Simulation summary

## clean Al(111) surface after uptake of 4.8 F atoms/nm², A = 0.83 nm² per surface cell
RPBE//r²SCAN+rVV10 results
remark: a rebuilt layer, which a real surface needn't reach; r2SCAN+rVV10 missed its lab check on level shifts
Φ: 4.47 eV
work function change upon surface modification: 0.45 eV

## otherwise clean GaAs(001)-β2(2×4) surface, reaction H* + H* → H2(g) (recombinative desorption) at a threefold atom at the trench's edge and the dimer atom that it bears (Ga-H and As-H), lateral cell area of 2.55 nm²
r²SCAN+rVV10 results
d(H–H) at the TS (bond formed): 1.20 Å
R(Ga-H) in the transition-state geometry, bond broken: 1.69 Å
R(As-H) in the transition-state geometry, bond broken: 1.80 Å
lower bound on the imaginary frequency of the transition state: 1204 cm-1